DFT results

SrGa2B2O7 (space group R32), Ge on the Ga site, dopant: Ge, 25%; r2SCAN+rVV10 (remark: doubtful); total spin magnetic moment of the cell: 0.440 μB; maximum spin magnetic moment on a single atom: 0.077 μB
YZrAs (space group P4/nmm), (100)-oriented surface, t_film = 4.1 Å; r2SCAN meta-GGA; E_vac − E_F: 3.4 eV
CaAu2In2 (space group I4/mmm); PET-OMat-S (machine-learned potential); formation energy: -0.5 eV atom⁻¹
La2Pd2Au3 (space group C2/m), (001)-oriented surface, t_film = 20.1 Å; DFT (PBEsol); N(E) within ~0.2 eV of E_F: 0.464 states/eV per atom
HfZrBi (space group I4mm); HSE06 hybrid DFT; theoretical bandgap energy: 0.0 eV
Nb (space group Im-3m), Mn at a substitutional site, 1 out of 54; HSE06 hybrid DFT; N(E) within ~0.4 eV of E_F: 1.098 states/eV per atom
Rb2ScAgF6 (space group Fm-3m), neutral Rb monovacancy, 30-atom host supercell, chemical potentials taken from the elemental phases; WC; formation energy E_f: 4.9 eV
Pd8Au (space group I4/mmm), (100) surface, 12.4 Å film; HSEsol (remark: doubtful: it includes the strain energy of another functional's geometry); surface formation energy: 1.8 J/m2